DFT results

compound; system; functional; remark; result
amorphous InGaZnO4 with an O vacancy; mean over 4 sites with 1 In + 1 Ga + 2 Zn around the O site, Fermi level at the conduction band minimum, against ½O2; HSE; "a learned potential made the glass; not checked against measurements"; E_f (q = +2) 2.95 eV
bare Ru(0001); "Cl atom (bonded to 3 Ru of the surface; one of 2 alike) of reacted WCl5 (split into Cl3W (on Ru) and 2 × Cl (on Ru)), coverage 0.99 per nm²"; r2SCAN on r2SCAN+rVV10 geometries; other products may be lower; "ground-state Bader charge of Cl -0.44 e; Bader charge on Cl in the core-hole state, including the charge of the hole -0.02 e; gain in QTAIM electron population of the adsorbate due to the core hole (exaggerates the charge transfer) 0.66; peak-to-peak variation of the initial-state chlorine 2p3/2 shift among like atoms 0.25 eV"